First-principles data

r²SCAN predicts that a Zn atom (bonded to 4 O; 2.37 Å from the defect) at interstitial H (charge -1; as a hydroxyl; nearest metals Ga at 2.3 Å, Zn at 2.4 Å, Zn at 2.5 Å, Zn at 2.6 Å and In at 2.6 Å) in a-InGaZnO4 obtained at a quenching rate of 3 K ps⁻¹ (remark: such values missed their lab check; a learned potential made the glass; it may ionize in a larger cell; metals trap two of the electrons, and in HSE06 such forms are almost never as stable as charge +1) has a C_Q (e²qQ/h) of ⁶⁷Zn of -11.3 MHz and a quadrupolar asymmetry of 0.64.
r²SCAN predicts that a Zn atom (bonded to 4 O at 1.88 to 1.99 Å) in amorphous In-Ga-Zn oxide (In:Ga:Zn = 5:1:3) (defect-free, quenched sample 5) (remark: such values missed their lab check; a learned potential made the glass) has a C_Q (e²qQ/h) of ⁶⁷Zn of -18.6 MHz and a quadrupolar asymmetry of 0.25.
r²SCAN predicts that a Zn atom (bonded to 4 O; 3.61 Å from the defect) at an O vacancy with one H 2.5 Å away (charge -1; as H on metal; the missing O was bonded to 1 Ga and 3 Zn; the metals nearest to the vacant site are Ga at 1.6 Å, Zn at 1.6 Å, Zn at 1.7 Å, Zn at 2.5 Å and Ga at 3.2 Å) in a-GaZnO (Ga:Zn = 1:5) (remark: such values missed their lab check; a learned potential made the glass; metals trap two of the electrons, and in HSE06 such forms are almost never as stable as charge +1) has a C_Q (e²qQ/h) of ⁶⁷Zn of -22.1 MHz and a quadrupolar asymmetry of 0.88.
LAK on r²SCAN geometries predicts that a Zn atom (bonded to 4 O; 3.04 Å from the defect) at an O vacancy holding one H (charge -1; as H on metal; the missing O was bonded to 1 In, 1 Ga and 1 Zn; nearest metals Ga at 1.5 Å, Zn at 1.9 Å, In at 2.0 Å, Zn at 3.4 Å and Zn at 3.7 Å) in In-Ga-Zn oxide (amorphous, 2:1:2 metal atomic ratio) (remark: such values missed their lab check; a learned potential made the glass; it may ionize in a larger cell; metals trap two of the electrons, and in HSE06 such forms are almost never as stable as charge +1) has a C_Q (e²qQ/h) of ⁶⁷Zn of 15.4 MHz.